Calculated properties

| Crystal | Theory | Remark | Result |
|---|---|---|---|
| orthorhombic ThSe$_{2}$ (100)/SiC (110) [F-43m] interface | r2SCAN+rVV10 with HSE06 band edges | - | VBO (film relative to the substrate) 0.73 eV; CBO (film relative to the substrate) -0.44 eV |
| Al$_{0.1875}$Ga$_{0.8125}$N/Al$_{0.9375}$Ga$_{0.0625}$N on a (0001) AlN substrate | HSE06 + spin-orbit coupling | - | CBO (second layer relative to the first layer) 1.072 eV; computed bandgap of the first layer 3.693 eV; computed bandgap of the second layer 5.474 eV |
| a-ZrO$_{2}$/InGaAs$_{2}$ stack | r²SCAN | a learned potential made the glass; this method failed its lab check | density of the insulating layer 5.262 g/cc; high-frequency dielectric constant of the insulator 4.525 |
| Pm-3m ZrRu(110) on Fdd2 Ag2O3(010) | r2SCAN+rVV10 | this method failed a lab check: work of separation | work of interfacial separation 9.09 J/m^2 |
| trigonal Zr$_{5}$Te$_{6}$ (11-20)/hexagonal AuSn (10-11) junction | r2SCAN+rVV10 | - | work of interfacial separation 1.56 J/m^2; shortest interatomic distance across the interface 2.73 Å; work function difference (film minus the substrate) -0.94 eV |
| Au(111) on CaCO3(10−14) (calcite structure) | r2SCAN+rVV10 | - | interfacial spacing d 2.56 Å |
| LaZn5 on GaN(10-10) | r²SCAN | - | interfacial energy σ 0.71 J/m^2 |
| P6/mmm YB2(10-11) on Pn-3m Ag2O(110) | r2SCAN+rVV10 | this method failed a lab check: work of separation | work of interfacial separation 4.46 J/m^2 |
| hexagonal SrPd$_{5}$ (0001) on top of orthorhombic PdF$_{4}$ (100) | r2SCAN+rVV10 with HSE06 band edges | this method failed a lab check: a barrier's change between two metals on one substrate | n-type Schottky barrier 1.26 eV; p-type Schottky barrier 1.70 eV |
| cubic LaPd$_{3}$ (110)/cubic ZnS (110) junction | r2SCAN+rVV10 | this method failed a lab check: work of separation | work of interfacial separation 1.42 J/m^2 |
| tetragonal InGaP$_{2}$ (100) [zincblende (110)]/cubic CdS (110) interface | r2SCAN+rVV10 with HSE06 band edges | not checked against measurements | VBO (film relative to the substrate) 0.97 eV; CBO (film relative to the substrate) 0.65 eV |
| Pt (001) in contact with ZnTiO$_{3}$ (0001) | r2SCAN+rVV10 | - | interfacial spacing d 1.92 Å |
| CsCl-type YAg (110)/orthorhombic Mo$_{2}$C (010) junction | r2SCAN+rVV10 | - | work of interfacial separation 3.71 J/m^2; shortest interatomic distance across the interface 2.31 Å; work function difference (film minus the substrate) -0.99 eV |
| Y$_{2}$In/6H-SiC (0001) stack | r²SCAN | - | interfacial energy σ 1.58 J/m^2 |
| Fm-3m GdSb(100) on C2/m AlNbO4(001) | r2SCAN+rVV10 | this method failed a lab check: work of separation | work of interfacial separation 0.52 J/m^2 |
| P63/mcm Zr5Si3(10-11) on Fm-3m La(111) | r2SCAN+rVV10 | - | work of interfacial separation 2.58 J/m^2; shortest interatomic distance across the interface 2.91 Å; work function difference (film minus the substrate) 0.08 eV |
| trigonal HfS$_{2}$ (0001)/cubic GaN (110) interface | r2SCAN+rVV10 with HSE06 band edges | - | VBO (film relative to the substrate) -0.59 eV; CBO (film relative to the substrate) -1.75 eV |
| trigonal TiTe$_{2}$ (0001)/cubic LaN (100) junction | r2SCAN+rVV10 | - | shortest interatomic distance across the interface 3.42 Å; interface dipole potential 1.80 eV |
| Al$_{0.8125}$Ga$_{0.1875}$As/AlAs$_{0.625}$P$_{0.375}$ on a (110) GaAs substrate | HSE06 + spin-orbit coupling | - | CBO (second layer relative to the first layer) -0.221 eV; VBO (first layer relative to the second layer) 0.246 eV; computed bandgap of the first layer 1.961 eV; computed bandgap of the second layer 1.986 eV |
| SrHfO$_{3}$/Sr$_{0.5}$Pb$_{0.5}$Sn$_{0.5}$Ti$_{0.5}$O$_{3}$ on a (001) Sr$_{0.5}$Pb$_{0.5}$Sn$_{0.5}$Ti$_{0.5}$O$_{3}$ substrate | a dielectric-dependent hybrid + spin-orbit coupling | this method failed a lab check: barrier for electrons | CBO (second layer relative to the first layer) -1.373 eV |
| P63/mmc MoS2(0001) on P-3m1 CaZn2P2(0001) | r2SCAN+rVV10 with HSE06 band edges | - | VBO (film relative to the substrate) -0.66 eV; CBO (film relative to the substrate) -0.71 eV |
| 1L α-In$_{2}$Se$_{3}$ (octahedral In down) in contact with PtTe$_{2}$ | r2SCAN+rVV10 | - | work of separation without relaxation 0.371 J/m^2; height of the monolayer above the substrate surface 2.982 Å; WF of the contact 4.351 eV; shift of the vacuum level caused by the 2D overlayer -0.562 eV |
| 1L MoTe$_{2}$ in contact with Ni (100) | r2SCAN+rVV10 with HSE06 band edges | this method failed a lab check: a barrier's change between two contacts, against spectra | n-type Schottky barrier 0.688 eV; p-type Schottky barrier 0.688 eV |
| Sb$_{2}$Te$_{2}$Se/SiH bilayer | r2SCAN+rVV10 | - | binding energy E$_{b}$ 8.73 meV/Å²; vdW gap width 2.918 Å; interface dipole energy 0.019 eV |
| rhombohedral BaTiF$_{6}$ (01-12)/chalcopyrite AgAlTe$_{2}$ (110) interface | r2SCAN+rVV10 with HSE06 band edges | - | VBO (film relative to the substrate) -6.06 eV; CBO (film relative to the substrate) -1.39 eV |
| trigonal MgBr$_{2}$ (0001)/orthorhombic perovskite BaTiO$_{3}$ (100) junction | r2SCAN+rVV10 | - | work of interfacial separation 0.27 J/m^2; shortest interatomic distance across the interface 3.07 Å; interface dipole potential -0.20 eV |
| MgCu2-type HfMo$_{2}$ (111)/B1 NdSb (100) junction | r2SCAN+rVV10 | - | work of interfacial separation 2.43 J/m^2; shortest interatomic distance across the interface 2.70 Å; work function difference (film minus the substrate) 0.79 eV |
| orthorhombic RuGa$_{2}$ (001)/rhombohedral InSe (0001) junction | r2SCAN+rVV10 | - | work of interfacial separation 0.62 J/m^2; shortest interatomic distance across the interface 2.57 Å; interface dipole potential -0.17 eV |
| Os (0001) in contact with YPO$_{4}$ (100) | r2SCAN+rVV10 with HSE06 band edges | - | n-type Schottky barrier 3.93 eV |
| inverse perovskite Ti$_{3}$InN (111) on top of α-CaF$_{2}$ (111) | r2SCAN+rVV10 with HSE06 band edges | this method failed a lab check: a barrier's change between two metals on one substrate | n-type Schottky barrier 2.41 eV; p-type Schottky barrier 7.08 eV |
| P4/nmm ZrSiSe(001) on P-3m1 BaMg2P2(0001) | r2SCAN+rVV10 | - | shortest interatomic distance across the interface 2.67 Å; interface dipole potential 0.78 eV |
| amorphous Hf1O1.71N0.19 on monolayer MoS2 | r2SCAN with hybrid band edges | a learned potential made the glass; this method failed its lab check | ΔE$_{c}$ (insulator minus the semiconductor) 2.334 eV; ΔE$_{v}$ (barrier for holes from the semiconductor into the insulator) 0.873 eV |